DFT results

S1 Sc2 [P6_3/mmc, No. 194], (10-10) face, 14.8 Å thick by HSE06 => vacuum work function 2.78 eV
Al2 Cu1 Ga1 Ir2 Ti3 [Amm2, No. 38], (0 1 0) face, 18.6 Å thick by HSE12s => vacuum work function 4.47 eV
Mo1 N1 Ta1 [P4/nmm, No. 129], (1 1 0) face, 10.8 Å thick by LDA => vacuum work function 4.12 eV
Ir2 Si1 Zr1 [Cmcm, No. 63], (0 0 1) face, 10.3 Å thick by HSE06 => vacuum work function 4.36 eV
Ag3 Mg4 Pd2 [P-3m1, No. 164], (10-10) face, 11.7 Å thick by AM05 => vacuum work function 3.59 eV
Rh1 V2 W1 [P4/mmm, No. 123], (1 1 0) face, 8.6 Å thick by HISS+SOC => vacuum work function 4.54 eV
Ge2 Ni1 [Fm-3m, No. 225], (3 1 1) face, 8.5 Å thick by GAM => vacuum work function 4.51 eV
IrCo7Ni2 [C2/m], (100) surface, 18.7 Å film by LDA => vacuum work function 4.24 eV
Pd8As2P [C2/m], (100) surface, 6.7 Å film by HSE06 => vacuum work function 4.80 eV
Hf2 Ni2 Zn3 [C2/m, No. 12], (1 0 0) face, 4.1 Å thick by optPBE-vdW => vacuum work function 3.89 eV
Au6 Cu3 Ga2 [P-1, No. 2], (1 0 0) face, 13.7 Å thick by TM (remark: doubtful: the cells may differ in a second way, such as a distortion that only some of them made, so their differences needn't come from the stated change) => vacuum work function 4.68 eV
Co3Zn2Ge2, (0001) film, about 13 Å thick (on the ordered crystal's own axes), with Ag for the outermost Zn by HSE06 => vacuum work function 3.83 eV